DFT results

We ran DFT (PBEsol) on ScTeSe [Cm] and found that its DOS near EF (about ±0.2 eV) is 0.353 states/eV per atom, its G_VRH is 30.57 GPa, its E_Hill is 78.85 GPa, its Voigt-Reuss-Hill Poisson ratio ν_VRH is 0.290, its speed of sound (longitudinal, polycrystalline) is 4.152 km s⁻¹ and its speed of sound (shear waves, polycrystal) is 2.259 km s⁻¹.